Calculated properties

The reaction Cl(surface) + HF(g) → F(surface) + HCl(g) on Si0.5Ge0.5(100)-(2×1), with one Cl on each dimer atom, after replacing 6.5 Cl per nm² by F (1.23 nm² cell) was studied in HSE06//r2SCAN+rVV10 (remark: r2SCAN+rVV10 missed its lab check on metals; a rebuilt layer, which a real surface needn't reach; one random arrangement of the alloy), where its mean ΔE<sub>rxn</sub> from zero up to this coverage equals -0.10 eV and its mean differential reaction energy over the coverage step from 4.9 per nm² to this coverage equals -0.16 eV.
Within rev-vdW-DF2, Al/Ni-terminated NiAl(110) with adsorbed Al(CH<sub>3</sub>)<sub>3</sub> is found to have a minimum adsorbate–surface Al–Ni distance of 2.67 Å, a nearest-neighbor distance from adsorbate Al to surface Al of 2.71 Å, a minimum adsorbate–surface C–Al distance of 2.20 Å and a longest aluminum-carbon bond length in the adsorbate of 2.20 Å.
TiCl<sub>4</sub> adsorbed on GaN(0001) with OH on 3/4 of the top Ga atoms and H<sub>2</sub>O on the remaining 1/4 (adsorbed as the whole molecule, 0.95 per square nanometre) was studied in RPA+rSE@PBEsol//r2SCAN+rVV10 (remark: not checked against measurements; partly dissociated, with a bond stretched by over 18%; the slab has an unscreened polarization field; the surface is metastable, as it has a lower form; a bond of the surface opens), where its energy of adsorption, negative when adsorption is favorable equals -1.56 eV.
Within r2SCAN ΔSCF on HSE06 geometries, a Si atom (bonded to 1 N at 1.82 Å and 3 Si at 2.35 to 2.43 Å; bonded to the added N; 5.0 Å into the Si from the interface) at N on Si's site with added H (charge 0; 3.5 Å into the Si from the interface) in a stack of (001)Si/SiO<sub>2</sub> structure (remark: atoms' shifts narrowly missed their lab check; one small model of the interface; the frozen core made Si's shifts 12% too large in test molecules) is found to have a BE(Si 2p) − mean BE(Si 2p inside defect-free Si) of 0.96 eV.
aqueous Ge-O scission with H<sub>2</sub>O<sub>2</sub> as the etching species (no O-O cleavage, GeCl<sub>3</sub>-OGeH<sub>3</sub> cluster for GeO<sub>2</sub>) (with 3 extra explicit water molecules and 1 M etchant, via an associative route) was studied in ωB97M-V/C-PCM//B3LYP-D4 (remark: this method missed its lab check), where its Gibbs free energy of association of the separated reactants into the reactant complex at 25 °C equals 33.4 kJ mol⁻¹, its first transition-state free energy referenced to the reactants at infinite separation (germanium–oxygen bond formation, 25 °C) equals 48.3 kJ mol⁻¹, its G<sub>rel</sub> of the 1st intermediate (adduct, T = 25 °C, referenced to separated reactants) equals 31.8 kJ mol⁻¹, its G<sub>rel</sub> of the 2nd TS (H transfer, 25 °C, reference: reactants at infinite separation) equals 51.4 kJ mol⁻¹, its ΔG of the second intermediate vs. separated reactants (adduct, 25 °C) equals 48.2 kJ mol⁻¹ and its Gibbs free energy of TS3 (H transfer) relative to the separated reactants at 25 °C equals 55.9 kJ mol⁻¹.
Within RPBE, NbPd2 (Immm) (remark: not checked against measurements) is found to have a specific Sharvin conductance, (001) plane of 0.570 ×10¹⁵ S/m², a specific Sharvin conductance, (100) plane of 1.02 ×10¹⁵ S/m², a specific Sharvin conductance, (010) plane of 0.890 ×10¹⁵ S/m², a specific Sharvin conductance, (110) plane of 0.991 ×10¹⁵ S/m², a specific Sharvin conductance, (101) plane of 1.00 ×10¹⁵ S/m² and a specific Sharvin conductance, (011) plane of 0.842 ×10¹⁵ S/m².
a single gas-phase pair of neutral Be and Sn atoms (energies in the center-of-mass system, classical scattering by the repulsive branch of the lowest state identified) was studied in scalar-relativistic Hartree-Fock (remark: not checked against measurements), where its momentum-transfer cross section at 100 eV equals 2.52 Å², its momentum-transfer cross section at 300 eV equals 1.37 Å², its momentum-transfer cross section at 1000 eV equals 0.594 Å² and its momentum-transfer cross section at 3000 eV equals 0.245 Å².
An O atom (bonded to 1 In, 1 Ga and 1 Zn; 3.40 Å from the defect) at interstitial H (charge -1; as a hydroxyl; nearest metals In at 2.6 Å, In at 2.7 Å, In at 2.9 Å, Ga at 3.1 Å and In at 3.3 Å) in a-InGaZnO<sub>4</sub> at a low density of 5.53 g/cm³ was studied in r2SCAN (remark: not checked against measurements; a learned potential made the glass; metals trap two of the electrons, and in HSE06 such forms are almost never as stable as charge +1; without the cell's charged background, about 0.2 eV higher per unit of positive charge; with the core hole its sign may differ), where its O 1s XPS binding energy shift (initial-state approximation) referenced to the mean of all O sites in the defect-free film equals -0.06 eV and its ΔE<sub>B</sub>(O 1s, initial state) with respect to the same site in the defect-free cell equals -0.02 eV.
Within ωB97M-V//ωB97X-D3(BJ), the gas-phase ion-pair formation e⁻ + Se(SiMe3)F → Se(SiMe3)⁺ + F⁻ + e⁻ (remark: not checked against measurements) is found to have a thermochemical onset at 0 K of 8.40 eV.
HCl adsorbed on bare Si(111), with adatoms and rest atoms (2×2) (adsorbed as the whole molecule, 0.65 per square nanometre) was studied in HSE06-D3//r2SCAN+rVV10 (remark: the same calculation in r2SCAN+rVV10 missed its lab check; at best metastable, as a reacted form is lower in r2SCAN+rVV10), where its energy of adsorption, negative when adsorption is favorable equals -0.43 eV.
The reaction N-H* + Ru(EtCp)(dmpd) → N-Ru(dmpd)* + EtCpH (Ru(EtCp)(dmpd) = (2,4-dimethylpentadienyl)(ethylcyclopentadienyl)ruthenium) at a full inhibitor layer of acetylacetone (enol) (bound by Hacac + NH2* → C5H7O2* + NH3; 3.4 per nm²), less one molecule per cell, on a-Si<sub>3</sub>N<sub>4</sub> with 4.3 NH<sub>2</sub>/nm² and 4.3 NH/nm² (10 Pa gas pressure, 1.16 nm² cell) was studied in transition-state theory on optB88-vdW//r2SCAN+rVV10 (remark: not checked against measurements; a spectator ligand has slipped on or left its metal; crowded by its periodic images; its edge-sharing tetrahedra may be unusually reactive; one patch of a glass that a learned potential made; the slab has a lower form; with estimated vibrations), where its log10 of the first-order rate constant for reaction of the adsorbed species, in s⁻¹, at 250 °C equals -19.1.
Within B2GP-PLYP-D3(BJ)//ωB97X-D3(BJ), the electron-induced heterolytic dissociation InH<sub>3</sub>(CO) → InH<sub>3</sub>⁻ + CO⁺ in the gas phase (remark: not checked against measurements) is found to have a thermochemical onset at 0 K of 13.80 eV.
An O atom (bonded to H, and to Ti of the surface) of intact adsorbed OH on bare TiN(100) (coverage 0.86 per nm²) was studied in PBEsol ΔSCF on r2SCAN+rVV10 geometries (remark: not checked against measurements), where its ΔBE(O 1s) vs. O bonded to 2 H in gas-phase H<sub>2</sub>O, after adding the work function Φ of the adsorbate-free surface equals -5.87 eV.
the aqueous cleavage of the Ge-N bond of Ge(OH)3-NHGeH3 (a cluster model of germanium oxynitride) by acid hydrolysis with H3O⁺ (with 3 extra explicit water molecules and 1 M etchant, via an associative route) was studied in B3LYP-D4/C-PCM (remark: this method missed its lab check), where its free energy rise between the two structures that determine the ωB97M-V barrier (25 °C) equals 44.1 kJ mol⁻¹.
Within r2SCAN + T-matrix and Boltzmann transport, Sb on Ga's site in α-Ga2O3 (R-3c) (neutral, 1e20 defects/cm³, averaged over directions) (remark: this method missed its lab check) is found to have a κ<sub>lat</sub> at room temperature with the defects modeled as pure mass disorder of 15.6 W/(m·K) and a κ<sub>lat</sub> at room temperature with the defect modeled as a pure force-constant perturbation of 14.8 W/(m·K).
Within rev-vdW-DF2//PBE0-D3(BJ), the gas-phase reaction SiH3I → SiH3 + I (remark: not checked against measurements) is found to have an enthalpy of reaction at 298 K of 295.3 kJ mol⁻¹.